{"formula": "WVO4", "sg": "Pbcn", "case": "(010) surface, 5.5 Å film", "xc": "WC", "remark": "not the ground state", "largest on-site spin moment [μ_B]": 2.454}
{"formula": "monoclinic CoGeLi2S4", "sg": "Pc", "xc": "r2SCAN+rVV10", "largest on-site spin moment [μ_B]": 2.396}
{"formula": "monoclinic NiO3Si (001)", "sg": "C2/c", "case": "film thickness 7.3 Å", "xc": "r2SCAN", "largest on-site spin moment [μ_B]": 1.692}
{"formula": "monoclinic CuF5Zn", "sg": "C2/c", "xc": "WC", "remark": "not the ground state; doubtful: the moment doesn't fit the electron count, so bands are partly filled on this k-mesh", "largest on-site spin moment [μ_B]": 0.767}
{"formula": "TbVO4", "sg": "I41/amd", "case": "(100) surface, 10.7 Å film", "xc": "PBEsol", "largest on-site spin moment [μ_B]": 5.868}
{"formula": "rhombohedral CrLiSe2 (11-20)", "sg": "R-3m", "case": "film thickness 11.0 Å", "xc": "PBEsol+U+SOC", "largest on-site spin moment [μ_B]": 3.521, "largest absolute orbital contribution to an atom's magnetic moment [μ_B]": 0.019}
{"formula": "monoclinic Ba2O12Os2PbSn", "sg": "C2", "xc": "HSE06", "largest on-site spin moment [μ_B]": 0.721}
{"formula": "cubic AgF6Fr2", "sg": "Fm-3m", "case": "neutral interstitial Cu, 36-site supercell", "xc": "HSE06", "largest on-site spin moment [μ_B]": 1.193}
{"formula": "BiBrMnSe2", "case": "thin (001)-oriented layer, thickness ≈ 13 Å", "xc": "HSE06", "remark": "not the ground state", "largest on-site spin moment [μ_B]": 4.545}
{"formula": "orthorhombic ordered Hf0.5Ti0.5VO4", "sg": "Cmmm", "xc": "HSE06", "largest on-site spin moment [μ_B]": 0.881}
{"formula": "alpha-C3Mg2", "case": "Re incorporated on the Mg sublattice, 4.17% Re doping", "xc": "r2SCAN", "remark": "doubtful", "largest on-site spin moment [μ_B]": 0.358}
{"formula": "tetragonal Cs2F5MoO (100)", "sg": "I4mm", "case": "film thickness 6.4 Å", "xc": "HSEsol", "largest on-site spin moment [μ_B]": 0.528}
{"formula": "orthorhombic Br4FeLi2", "sg": "Cmmm", "xc": "r2SCAN", "largest on-site spin moment [μ_B]": 3.626}
{"formula": "monoclinic AgP2S6V", "sg": "P2/c", "xc": "HSE06+D3(BJ)", "remark": "not the ground state", "largest on-site spin moment [μ_B]": 1.857}
{"formula": "Li3CeSb2", "sg": "P-3m1", "xc": "PBEsol", "remark": "doubtful: the moment doesn't fit the electron count, so bands are partly filled on this k-mesh", "largest on-site spin moment [μ_B]": 0.874}
{"formula": "tetragonal GeMn2Se4 (101)", "sg": "I-42m", "case": "film thickness 10.1 Å", "xc": "PBEsol", "remark": "not the ground state", "largest on-site spin moment [μ_B]": 4.071}
{"formula": "rhombohedral AsNi2O6Sc", "sg": "R3", "xc": "r2SCAN", "largest on-site spin moment [μ_B]": 1.593}
{"formula": "NaCrSe2", "sg": "R3m", "case": "(11-20) surface, 5.6 Å film", "xc": "HSE03", "largest on-site spin moment [μ_B]": 3.474}
{"formula": "beta-YF3-type F3Gd (100)", "case": "film thickness 9.8 Å", "xc": "PBEsol", "largest on-site spin moment [μ_B]": 6.885}
{"formula": "double perovskite GeLa2MgO6", "case": "Re incorporated on the Ge sublattice, 1 out of 4", "xc": "r2SCAN+rVV10", "remark": "doubtful: differences from other cells or methods may come from unequal k-meshes, smearings or other settings", "largest on-site spin moment [μ_B]": 1.603}
{"formula": "Nb4CrN5", "sg": "I4/m", "case": "(001) surface, 4.3 Å film", "xc": "HSE12s", "largest on-site spin moment [μ_B]": 3.308}
{"formula": "tetragonal EuGe3Pt", "sg": "I4mm", "xc": "TASK", "largest on-site spin moment [μ_B]": 6.512}
{"formula": "Cl6Cu2Mo", "case": "2D slab", "xc": "WC", "largest on-site spin moment [μ_B]": 1.726}
{"formula": "orthorhombic BiFeO3 (001)", "case": "film thickness 5.4 Å", "xc": "HSE06", "remark": "not the ground state", "largest on-site spin moment [μ_B]": 3.976}
{"formula": "tetragonal Cu2O4Y", "sg": "I4_1/a", "xc": "HSE06", "largest on-site spin moment [μ_B]": 0.458}
{"formula": "trigonal CdCl6CrTl", "sg": "P312", "xc": "GAM", "largest on-site spin moment [μ_B]": 3.117}
{"formula": "monoclinic Cr5CsS8", "sg": "C2/m", "xc": "r2SCAN+rVV10", "remark": "not the ground state", "largest on-site spin moment [μ_B]": 2.912}
{"formula": "tetragonal Co2Se2Tl (101)", "sg": "I4/mmm", "case": "film thickness 3.6 Å", "xc": "PBEsol+SOC", "remark": "doubtful", "largest on-site spin moment [μ_B]": 0.513}
{"formula": "tetragonal ordered YOBr0.5I0.5", "sg": "P4mm", "case": "Te incorporated on the Br sublattice, 1 out of 4", "xc": "HSE06+D3(BJ)", "remark": "doubtful: differences from other cells or methods may come from unequal k-meshes, smearings or other settings", "largest on-site spin moment [μ_B]": 0.637}
{"formula": "orthorhombic MgO3V", "sg": "Cmcm", "xc": "LDA", "largest on-site spin moment [μ_B]": 0.968}
{"formula": "tetragonal Cl4CuSr", "sg": "I4/mcm", "xc": "vdW-DF2", "largest on-site spin moment [μ_B]": 0.485}
{"formula": "AlNbO4", "sg": "F-43m", "case": "N substituting for O, 1 in 16", "xc": "PBEsol", "remark": "doubtful: differences from other cells or methods may come from unequal k-meshes, smearings or other settings", "largest on-site spin moment [μ_B]": 0.586}